First-principles data

the reactant complex of the gas-phase reaction HfCp2Cl2 + HOSiH2OSiH2OH → Hf(OSiH2OSiH2OH)Cp2Cl + HCl, singlet; second reactant: a molecular model of a pair of neighbouring silanols; surface modeled: silica; ωB97X-D3(BJ); entropy minus the summed entropies of the isolated reactants, all at 1 bar and 298 K -190.8 J/(mol K); overall charge on the first reactant's atoms by Hirshfeld (stockholder) partitioning 0.12 e
the gas-phase reaction SiH2 → SiH + H; ωB97M-V//PBE0-D3(BJ); bond dissociation enthalpy (BDE) at 298 K 324.1 kJ mol⁻¹; Gibbs energy change on reaction at 298 K and 1 bar 293 kJ mol⁻¹; Gibbs energy change on reaction at 500 K and 1 bar 271 kJ mol⁻¹; Gibbs energy change on reaction at 700 K and 1 bar 248 kJ mol⁻¹
bixbyite indium sesquioxide (Ia-3), F–F defect pair (Fᵢ–Fᵢ), charge -1, spin 1/2, about C1 symmetry, nucleus: F with 3 In at 2.19 to 2.26 Å and 3 O at 2.45 to 2.48 Å, part of the defect, 5.3 Å from the atom with the most spin; HSE06; site spin magnetisation (Voronoi-cell integration) 0.001 electrons; spin-up minus spin-down p occupation in the atom's PAW sphere 0.001 electrons
gaseous TaH(NMe2)4; PBE0-D3(BJ); coordination bond length Ta-H, central atom to ligand 1.773 Å; shortest center-to-ligand Ta-N distance 1.985 Å; longest Ta–N distance from central atom to ligand 2.020 Å; q_IAO of the central Ta 1.40 e; net Bader charge on the Ta center 2.56 e
InGaZnO₄ (amorphous, low density, 5.24 g/cm³), O atom (bonded to 2 In and 1 Ga at 1.81 to 2.18 Å), defect-free, quenched sample 4; r²SCAN (remark: such values missed their lab check; a learned potential made the glass); ¹⁷O C_Q 3.78 MHz; asymmetry ηQ of the quadrupole coupling tensor 0.47
clean Cu(111), Cl atom (in C2H6ClSi; bonded to Si, and to Cu of the surface) of reacted SiMe2Cl2 (split into C2H6ClSi (on Cu) and Cl (on Cu)), coverage 1.14 per nm²; RPBE ΔSCF on r²SCAN+rVV10 geometries (remark: its lab check passed, but had no case like this; other products may be lower); Cl 2p3/2 core-level binding energy (CLBE, Fermi-level reference, aligned to one measured peak) 198.90 eV
H at the Σ3 (112)[1-10] symmetric tilt grain boundary (coherent twin) in bcc Mo, interstitial, 1.37 solute atoms per nm²; LAK + Landauer transport (remark: the same calculation in r2SCAN missed its lab check on pure metals' clean boundaries); solute-induced increase in specific grain boundary resistance 0.012 fΩ m²; specific resistance 0.679 fΩ m²; R̄ 43.9 %; Landauer conductance per unit area 0.6469 ×10¹⁵ S/m²
Si(100)-(2×1):H, one H per surface dimer atom, reaction Si-H* + MoO2Cl2 → Si-Cl* + MoHO2Cl (ligand's swap with surface hydrogen), 1.18 nm² cell; transition-state theory on HSE06-D3(BJ)//r²SCAN+rVV10 with a ωB97M-V cluster correction (remark: not checked against measurements); log10 of the gas-surface reaction rate in s⁻¹ per free site at a reactant gas pressure of 1 Torr and 100 °C -6.3; log10 of the gas-surface reaction rate in s⁻¹ per free site at a reactant gas pressure of 1 Torr and 200 °C -4.8; log10 of the gas-surface reaction rate in s⁻¹ per free site at a reactant gas pressure of 1 Torr and 300 °C -3.9; log10 of the gas-surface reaction rate in s⁻¹ per free site at a reactant gas pressure of 1 Torr and 400 °C -3.2; log10 of the surface reaction rate constant in s⁻¹, starting from the adsorbed state, at 100 °C -1.8; log10 of the surface reaction rate constant in s⁻¹, starting from the adsorbed state, at 200 °C 1.2